Simulation summary

HSE06+SOC run on MgCu2-type BaPd2 finished: undoped Seebeck coefficient with scattering by density of states (300 K) = 46 μV/K, undoped Seebeck coefficient with scattering by density of states (600 K) = 89 μV/K, undoped Seebeck coefficient with scattering by density of states (900 K) = 97 μV/K